Computed values

Formula & System & Theory & Remark & Lower limit of log_10[R$_{uptake}$(W(110))/R$_{uptake}$(SiO$_2$)] at 350 °C & Upper estimate of log10 of the uptake rate on W(110) relative to SiO$_2$ at 350 °C \\
\hline
bare W(110) vs. a-SiO$_2$ (4.1 OH/nm²) & initial uptake of trichloro(cyclopentadienyl)hafnium after the inhibitor acetylacetone (enol) (100 Pa; a layer with a one-molecule gap in each cell wherever it stays), 10 Pa precursor partial pressure & transition-state theory on rev-vdW-DF2//r²SCAN+rVV10 (no better than guessing on published processes) & this method missed its lab check on sticking probabilities; first steps on ideal surfaces, not a film's selectivity; one patch of a glass that a learned potential made; the limits are for a further step that takes 1 s or no time; the slab has a lower form; this approach missed its lab check on selectivity; uptake on SiO2 may be too low; uptake on W(110) may be too high & 0.4 & 3.6 \\